1. RuBiO₃ [P4mm], under 20 GPa: LDA density of states within about 0.2 eV of the Fermi energy 0.574 states/eV per atom
2. Ti₂P₂As₃I₃ [Cm], uniaxially strained by -3% along [010]: PBE+D3(BJ) density of states within about 0.2 eV of the Fermi energy 0.391 states/eV per atom, strain energy 4.637 meV/atom, tension-positive uniaxial stress -2.125 GPa
3. Au2Cu2In3Sn [Pmm2], -1% biaxial strain in the (010) plane: r²SCAN (remark: doubtful) density of states within about 0.2 eV of the Fermi energy 0.314 states/eV per atom, strain energy 0.707 meV/atom
4. In₂AgPdBa [I4mm]: GGA-PBEsol density of states within about 0.2 eV of the Fermi energy 0.591 states/eV per atom
5. Sn₂NiCo [Pnnm]: GGA-PBEsol density of states within about 0.2 eV of the Fermi energy 0.585 states/eV per atom
6. CuAl₂ [P3̄m1], (112̄0) biaxial strain, ε = +4.5%: WC density of states within about 0.2 eV of the Fermi energy 0.267 states/eV per atom, ⟨vF⟩ 10.42 10⁵ m/s
7. Mn4AuZn3 [P4/mmm], -1% uniaxial strain along [100]: GGA-PBEsol density of states within about 0.2 eV of the Fermi energy 0.608 states/eV per atom, spin polarisation in the vicinity of the Fermi level -34.07 %, largest local magnetic moment (spin contribution) 3.784 μB
8. Al₂CuRh [Fm3̄m]: GGA-PBE density of states within about 0.2 eV of the Fermi energy 0.361 states/eV per atom, ⟨vF⟩ 8.395 10⁵ m/s, polarization-averaged intraband plasma energy 7.167 eV, ρ × λ (directional average) 8.358 10⁻¹⁶ Ω m²
9. Zr2Ag [I4/mmm], +2% uniaxial strain along [100], other dimensions held: LDA (VWN) density of states within about 0.2 eV of the Fermi energy 0.626 states/eV per atom, ⟨vF⟩ 4.018 10⁵ m/s
10. Al₂CuAg [P4mm]: r²SCAN density of states within about 0.2 eV of the Fermi energy 0.328 states/eV per atom
11. indium metal [Im3̄m]: r2SCAN+rVV10 density of states within about 0.2 eV of the Fermi energy 0.449 states/eV per atom, ⟨vF⟩ 15.79 10⁵ m/s
12. Ru3Cu [Pmm2], on the lattice of Ru3Pt: r²SCAN density of states within about 0.2 eV of the Fermi energy 1.293 states/eV per atom, ⟨vF⟩ 2.707 10⁵ m/s
13. TiAl3-type Pt₃V: r²SCAN density of states within about 0.2 eV of the Fermi energy 0.750 states/eV per atom, ⟨vF⟩ 4.039 10⁵ m/s, spin polarisation in the vicinity of the Fermi level 42.78 %, largest local magnetic moment (spin contribution) 1.270 μB; vs measured: Pt3V (phase not stated): ordered moment = 1 μB (for V, 1.7 K, atomically ordered)
14. Sn₂Bi₃Cu₃ [P4mm], fixed Cu₃In₃Sn₂ cell: r²SCAN (remark: doubtful) density of states within about 0.2 eV of the Fermi energy 0.447 states/eV per atom
15. WZrN₂ [R3̄m]: GGA-PBE density of states within about 0.2 eV of the Fermi energy 0.455 states/eV per atom
16. Ge2SiC [P3m1], at 4 GPa: r²SCAN density of states within about 0.2 eV of the Fermi energy 0.249 states/eV per atom